crystal; symmetry; system; theory; remark; result
MgBe7Cd8Sn16P32(1 0 1) surface; P-4; -; r2SCAN; -; surface energy σ 0.8 J/m2
CaCu2O3; Pmmn; -; r2SCAN+rVV10; -; "density 5.01 g/cm³; E_hull (compound itself excluded from the hull) 50 meV atom⁻¹; cohesive energy 4.78 eV atom⁻¹"
Sc5O7; C2/m; -; r2SCAN; -; bulk modulus B 193 GPa
GeSi2O6; C2/c; -; r2SCAN; -; "modulus of elasticity in shear 84 GPa; E-modulus 209 GPa"
Ni7B3; P6_3mc; Be at an interstitial site; r2SCAN; with one B atom pushed out of its site, with the framework broken; binding energy (BE) of one additional Be atom -0.87 eV
CdAlAsS; R3m; -; HSE06; -; calculated E_gap 2.2 eV
Mn3Al2Ge; Cmmm; -; r2SCAN, from the Fermi surface; -; mean intraband plasma frequency 3.70 eV
Fe8Pt; I4/mmm; -; r2SCAN; -; "density 9.67 g/cm³; E_hull (compound itself excluded from the hull) 11 meV atom⁻¹; cohesive energy 4.89 eV atom⁻¹; Fermi-level density of states 0.45 per eV per atom"
Cu2ZrCl6(0 2 1) surface; P1; -; r2SCAN+D4; -; surface energy σ 0.1 J/m2
LiSc3Te4; I4/mmm; -; r2SCAN+rVV10; -; calculated E_gap 0.0 eV
CdZnSi2As4; I-4; start: r²SCAN; GW (G₀W₀@r2SCAN); -; calculated E_gap 1.8 eV
Ti3GaC2 MAX phase; -; Cu at infinite dilution; r2SCAN; -; "ΔH_sol(Cu) 0.69 eV; solution energy of Cu referenced to its chemical potential at saturation 0.72 eV; misfit volume of Cu -0.5 Å^3; ΔH_sol(saturation) − ΔH_sol(elemental reference) 0.03 eV"
Th2Cu2Tl(1 1 1) surface; Cmmm; -; r2SCAN; -; surface energy σ 1.2 J/m2
Ni8GaAs2(1 2 3) surface; Immm; NM calculation; PBEsol; -; work function Φ 4.9 eV
Sc2Fe3Au; R-3m; -; r2SCAN; -; bulk modulus B 119 GPa
Ag2ZnGeSeS3; Cm; -; r2SCAN+rVV10; -; bulk modulus B 66 GPa